First-principles data

1. monoclinic C₅H₁₀CuO₆ (#4): r2SCAN+rVV10 shifted to the HSE06 gap photon energy at which the direct absorption coefficient reaches 1 μm⁻¹ 4.88 eV, calculated absorption threshold measured from the band-gap energy 0.79 eV, photon energy at which the direct absorption coefficient reaches 10 μm⁻¹ 5.69 eV, coefficient of direct absorption for 589 nm light 0.00 per μm, theoretical maximum power conversion efficiency of a 0.5 μm thick solar cell from direct absorption 0.0 %
2. orthorhombic CsGaBr₄ (#62): r2SCAN+rVV10 shifted to the HSE06 gap photon energy at which the direct absorption coefficient reaches 1 μm⁻¹ 4.85 eV, calculated absorption threshold measured from the band-gap energy 0.11 eV, photon energy at which the direct absorption coefficient reaches 10 μm⁻¹ 5.31 eV, coefficient of direct absorption for 589 nm light 0.00 per μm, theoretical maximum power conversion efficiency of a 0.5 μm thick solar cell from direct absorption 0.0 %